Simulation summary

Sc2Ga5RhO12 (space group P-1), carriers: electrons; HSE06; m<sub>e</sub>* (HSE06, lightest direction) 0.59 m0; assured electron density-of-states effective mass (HSE06) 1.79 m0; HSE06 conduction-band complexity factor 2.1; assured Fermi surface complexity factor for electrons from HSE06 2.1; smallest HSE06-calculated vertical energy difference between the electron band and the next band near the CB edge 0.27 eV; HSE06 minimum same-k energy spacing from the lowest conduction band to the next near the conduction band minimum (up to 5 eV) 0.27 eV
rhombohedral Tl<sub>8</sub>Ge<sub>5</sub>O<sub>14</sub> (space group R-3c), carriers: electrons; HSE06; m<sub>e</sub>* (HSE06, lightest direction) 0.80 m0; maximum eigenvalue of the electron effective mass tensor at the HSE06 level 0.87 m0; assured electron density-of-states effective mass (HSE06) 1.96 m0; HSE06 conduction-band complexity factor 3.5; assured Fermi surface complexity factor for electrons from HSE06 3.5; smallest HSE06-calculated vertical energy difference between the electron band and the next band near the CB edge 0.38 eV